First-principles data

monoclinic In4AlP4As [Cm], neutral P_In (site 4 of 4), 30-atom cell; PBEsol; mean radial displacement of the defect's first coordination shell (positive outward) -0.084 Å; displacement d_max of the most displaced host atom 0.154 Å
ZnCd3Te4 [P-43m], neutral Cd-on-Zn antisite, 32-atom cell; LDA; mean radial displacement of the defect's first coordination shell (positive outward) 0.147 Å; displacement d_max of the most displaced host atom 0.147 Å
rhombohedral ordered In0.4Ga0.6N [R3m], neutral V_N (site 1 of 5), 30-atom cell; PBEsol; mean radial displacement of the defect's first coordination shell (positive outward) -0.107 Å; displacement d_max of the most displaced host atom 0.161 Å
trigonal HfNb2CN2 [P-3m1], neutral V_Hf, 24-atom cell; PBEsol; mean radial displacement of the defect's first coordination shell (positive outward) 0.076 Å; displacement d_max of the most displaced host atom 0.099 Å
orthorhombic Sb2SSeI2 [Pmn21], neutral Sb_I (site 2 of 2), 24-atom cell; PBE+D3(BJ); mean radial displacement of the defect's first coordination shell (positive outward) -0.094 Å; displacement d_max of the most displaced host atom 0.500 Å
trigonal ordered Sn0.2Si0.8C [P3m1], neutral Si_Sn, 40-atom cell; PBE; mean radial displacement of the defect's first coordination shell (positive outward) -0.188 Å; displacement d_max of the most displaced host atom 0.242 Å
rhombohedral Al2O3 [R-3], neutral V_Al (site 3 of 3), 40-atom cell; r²SCAN; mean radial displacement of the defect's first coordination shell (positive outward) 0.133 Å; displacement d_max of the most displaced host atom 0.181 Å
cubic In2Mn2O7 [Fd-3m], neutral V_O (2-fold site), 44-atom cell; PBE; mean radial displacement of the defect's first coordination shell (positive outward) 0.004 Å; displacement d_max of the most displaced host atom 0.229 Å
As2Te3 [C2/m], neutral Te vacancy (site 1 of 3), 30-atom cell; PBE+D3(BJ); mean radial displacement of the defect's first coordination shell (positive outward) 0.052 Å; displacement d_max of the most displaced host atom 0.105 Å
orthorhombic Ti2TaNbAl12 [Pmmm], neutral V_Al (site 6 of 6), 32-atom cell; r²SCAN; mean radial displacement of the defect's first coordination shell (positive outward) -0.036 Å; displacement d_max of the most displaced host atom 0.076 Å
rhombohedral Li2HfWO6 [R3], neutral V_Hf, 40-atom cell; PBE; mean radial displacement of the defect's first coordination shell (positive outward) 0.210 Å; displacement d_max of the most displaced host atom 0.719 Å
TaWMo [I4mm], neutral Ta vacancy, 27-atom cell; r²SCAN; mean radial displacement of the defect's first coordination shell (positive outward) -0.016 Å; displacement d_max of the most displaced host atom 0.037 Å
orthorhombic FeAsCl [Pmn21], neutral V_As, 24-atom cell; PBEsol; mean radial displacement of the defect's first coordination shell (positive outward) 0.193 Å; displacement d_max of the most displaced host atom 0.207 Å
monoclinic Ga2AlAs3 [P21], neutral V_Ga (site 1 of 2), 24-atom cell; r²SCAN; mean radial displacement of the defect's first coordination shell (positive outward) -0.104 Å; displacement d_max of the most displaced host atom 0.175 Å
Ga4TeSe3 [P3m1], neutral Se vacancy (site 2 of 3), 32-atom cell; PBE+D3(BJ); mean radial displacement of the defect's first coordination shell (positive outward) -0.181 Å; displacement d_max of the most displaced host atom 0.182 Å
monoclinic Nb4CN3 [Cm], neutral V_N (site 3 of 3), 24-atom cell; PBE; mean radial displacement of the defect's first coordination shell (positive outward) 0.032 Å; displacement d_max of the most displaced host atom 0.040 Å
orthorhombic InAlPSb [Pmm2], neutral V_P, 32-atom cell; PBEsol; mean radial displacement of the defect's first coordination shell (positive outward) -0.314 Å; displacement d_max of the most displaced host atom 0.791 Å
monoclinic ordered Sc0.8Al0.2N [C2/m], neutral V_N (next to 1 Al and 5 Sc), 30-atom cell; r²SCAN; mean radial displacement of the defect's first coordination shell (positive outward) 0.075 Å; displacement d_max of the most displaced host atom 0.137 Å
tetragonal MgCuSb [I-4m2], neutral V_Cu, under -1.5% of biaxial strain in the (001) plane, 24-atom cell; PBEsol; mean radial displacement of the defect's first coordination shell (positive outward) -0.110 Å; displacement d_max of the most displaced host atom 0.231 Å
orthorhombic InAl2N3 [Cmc21], neutral V_Al (site 1 of 2), 24-atom cell; r²SCAN; mean radial displacement of the defect's first coordination shell (positive outward) 0.242 Å; displacement d_max of the most displaced host atom 0.269 Å
rhombohedral ordered IrSi0.25Ge0.75 [R3], neutral Si_Ge, 32-atom cell; r²SCAN; mean radial displacement of the defect's first coordination shell (positive outward) -0.029 Å; displacement d_max of the most displaced host atom 0.067 Å
Hf6ZrTiC2N6 [Pm], neutral C vacancy (site 1 of 2), 32-atom cell; PBE; mean radial displacement of the defect's first coordination shell (positive outward) 0.057 Å; displacement d_max of the most displaced host atom 0.066 Å
rhombohedral Ge5Si [R3], neutral Si_Ge (site 5 of 6), 24-atom cell; PBE; mean radial displacement of the defect's first coordination shell (positive outward) -0.045 Å; displacement d_max of the most displaced host atom 0.049 Å
ferruccite (NaBF4) [Cmcm], neutral F vacancy (site 1 of 2), 36-atom cell; PBEsol; mean radial displacement of the defect's first coordination shell (positive outward) -0.083 Å; displacement d_max of the most displaced host atom 0.091 Å
rhombohedral InGaMgO4 [R3m], neutral In_Ga, 28-atom cell; LDA; mean radial displacement of the defect's first coordination shell (positive outward) 0.121 Å; displacement d_max of the most displaced host atom 0.127 Å
trigonal Al2InGa3N3P3 [P31m], neutral Ga_Al, 36-atom cell; r²SCAN; mean radial displacement of the defect's first coordination shell (positive outward) 0.059 Å; displacement d_max of the most displaced host atom 0.062 Å
monoclinic MgCdZn4O6 [P2/m], neutral V_O (site 3 of 4), 24-atom cell; PBEsol; mean radial displacement of the defect's first coordination shell (positive outward) -0.055 Å; displacement d_max of the most displaced host atom 0.056 Å
Ge7Si5 [Cm], neutral Si vacancy (site 4 of 5), 36-atom cell; PBE; mean radial displacement of the defect's first coordination shell (positive outward) -0.251 Å; displacement d_max of the most displaced host atom 0.378 Å
RuCoNi2Ge4 [Pm], neutral Co vacancy (site 1 of 2), 32-atom cell; PBEsol; mean radial displacement of the defect's first coordination shell (positive outward) -0.025 Å; displacement d_max of the most displaced host atom 0.223 Å
hexagonal W5Ge3 [P63/mcm], neutral V_W (8-fold site), 32-atom cell; PBEsol; mean radial displacement of the defect's first coordination shell (positive outward) -0.158 Å; displacement d_max of the most displaced host atom 0.193 Å
tetragonal ZrTi2N3 [I4/mmm], neutral V_N (next to 2 Ti and 4 Zr), 30-atom cell; r²SCAN; mean radial displacement of the defect's first coordination shell (positive outward) 0.028 Å; displacement d_max of the most displaced host atom 0.059 Å
hexagonal WMo3S6Se2 [P-6m2], neutral V_Mo (site 1 of 2), 36-atom cell; PBE+D3(BJ); mean radial displacement of the defect's first coordination shell (positive outward) 0.051 Å; displacement d_max of the most displaced host atom 0.081 Å